Calculated properties

Sc5SbSe4 (R-3m); r²SCAN+rVV10; computed electronic band gap 0.00 eV
Be3Mo (0001) (R-3m); r2SCAN meta-GGA; surface formation energy 2.55 J/m^2
GeTe2 (P-3m1); the RPA on formation and cohesion (on r²SCAN's orbitals); random-phase-approximation (RPA) formation energy 0.107 eV/atom; E_coh (RPA) 2.66 eV/atom
Cu2BeSnS4 (I-42m), (110) surface; r2SCAN meta-GGA (remark: may be polar); surface formation energy 0.55 J/m^2
GeI2Cl2 (001) (C2/c); r²SCAN+rVV10; surface formation energy 0.09 J/m^2
GaLuO3 (10-10) (P63cm); r2SCAN meta-GGA; surface formation energy 1.25 J/m^2
hexagonal Li2O2 (10-10) (P63/mmc); r²SCAN+rVV10; surface formation energy 0.85 J/m^2
Ga3Ni2Ca (Cmcm); the RPA on a reaction (on r²SCAN's orbitals); energy released by reactive uptake of N2 in the random-phase approximation 2.23 eV per molecule
PbCaTe2 (P4/mmm); diffusion Monte Carlo on cohesion (with LDA's fixed nodes); atomisation energy per atom calculated with diffusion QMC 3.64 eV/atom
NiAs-type MnSb, transition: Curie; r2SCAN meta-GGA; magnetic disordering energy 114 meV per spin; fraction of the local moment magnitude retained in the spin-disordered state 99 %; P(spin-disordered) − P(spin-ordered) -0.3 GPa
HgAg2SiSe4 (I-4); HSE06 hybrid DFT; formation energy per atom -0.37 eV/atom
AgCd2F5 (P3m1); AFQMC on cohesion (against r²SCAN); auxiliary-field quantum Monte Carlo correction to the cohesive energy -0.10 eV/atom
Co5Ni (P-62m); r2SCAN meta-GGA; largest atomic magnetic moment 1.91 μB; net magnetization 1.74 T; absolute value of the spin polarization at E_F 69 %; energy advantage of parallel spin alignment over the best alternative arrangement 145 meV per magnetic atom
RbHSeO3 (P-1); r2SCAN meta-GGA; formation energy per atom -1.28 eV/atom
Mo2Nb6Hf (C2/m); r2SCAN meta-GGA; volume 17.8 Å3/atom
Co2Fe (001) (P4/mmm); r2SCAN meta-GGA; surface formation energy 2.76 J/m^2